DFT results

Calculations on the (110) surface plane of Cu3VTe2Se2 (No. 35) (top layer half a plane of Cu, then Te, from the bulk band edges) with HSE06 yield an E_vac − E_VBM of 4.6 eV.
Calculations on P on S's site in beta-GaS (P63/mmc) with HSE06 yield a (0/-1) thermodynamic transition level above the valence band edge of 0.56 eV and a (0/-1) thermodynamic transition level below the conduction band edge of 1.77 eV.
With r2SCAN with HSE06 band edges, we obtain for H_i in Li3DySb2 (No. 164) (remark: 4f levels left out) a (0/-1) thermodynamic transition level above the valence band edge of 0.01 eV and a (0/-1) thermodynamic transition level below the conduction band edge of 0.12 eV.
Calculations on the (10-11) surface plane of MgRh2SnO6 (No. 146) (top layer half a plane of O, then Mg, O and O, from the bulk band edges) with r2SCAN yield an E_vac − E_CBM of 3.3 eV.
Calculations on Sn_In in In3GaO6 (No. 206) with r2SCAN with HSE06 band edges (remark: further charges may be stable; Its formation energy is below zero at every Fermi level, so either the crystal takes up this defect in bulk, or a competing phase that would limit it isn't listed) yield a (+1/0) thermodynamic transition level above the valence band edge of 2.72 eV and a (+1/0) thermodynamic transition level below the conduction band edge of 0.02 eV.
With r2SCAN with HSE06 band edges, we obtain for O_N in pseudowollastonite-type YSiO2N (No. 15) (8f site at (0.1, 0.34, 0.12), most favorable growth conditions for the defect) (remark: By its imaginary polar vibration the perfect crystal would distort at 0 K, and these numbers are for the undistorted form) a defect formation energy at the valence band maximum (q = +1) of -2.94 eV and a defect formation energy at the valence band maximum (q = -1) of 6.29 eV.
Calculations on Ba_i in BaAl4O7 (No. 62) with r2SCAN with HSE06 band edges (remark: further charges may be stable) yield a number of unpaired electrons in the +2 charge state of 0.00 and a number of unpaired electrons in the +1 charge state of 1.
With r2SCAN with HSE06 band edges, we obtain for Si_Al in LaAlO3 (No. 63) (Wyckoff site 8g, x = 0.13, y = 0.79, z = 0.25) (remark: further charges may be stable) a (+1/-1) thermodynamic transition level above the valence band edge of 5.49 eV and a (+1/-1) thermodynamic transition level below the conduction band edge of 0.59 eV.